We ran r2SCAN on Na4LiCl5 in C2/m and found that its b-axis hole effective mass is 2.9 m₀, its effective mass of holes at 15° to the c-axis is 3.1 m₀ and its mh at 15° to the (100) plane normal is 3.2 m₀.

We ran r²SCAN+rVV10 on monoclinic Rb5Cl2F3 in C2/m and found that its b-axis hole effective mass is 1.5 m₀ and its hole effective mass mh* at 5° from the (001) normal is 24 m₀.

When tetragonal K2SiH5F in I4mm is calculated with r2SCAN, the mh (∥ ab) is 1.1 m₀ and the effective mass of holes in the c direction is 2.6 m₀.

When orthorhombic CsCuS4 in P212121 is calculated with r²SCAN+rVV10, the m*h,a is 2.5 m₀, the b-axis hole effective mass is 13 m₀ and the effective mass of holes in the c direction is 49 m₀.

We ran r²SCAN+U on rhombohedral NiMn5(PO4)6 in R3 and found that its mh (∥ ab) is 20 m₀ and its effective mass of holes in the c direction is 4.4 m₀.

We ran r²SCAN+rVV10 on monoclinic RbYGeS4 in P21/m and found that its b-axis hole effective mass is 0.39 m₀, its hole band mass in a direction inclined at 6° to [100] is 6.1 m₀ and its hole effective mass mh* at 6° from the (001) normal is 10 m₀.

We ran r²SCAN+rVV10 on orthorhombic BNH2Br2 in Cmc21 and found that its m*h,a is 1.1 m₀, its b-axis hole effective mass is 1.6 m₀ and its effective mass of holes in the c direction is 2.6 m₀.

We ran r²SCAN+U on tetragonal K2MgCrF6 in I4/mmm and found that its mh (∥ ab) is 37 m₀ and its effective mass of holes in the c direction is 12 m₀.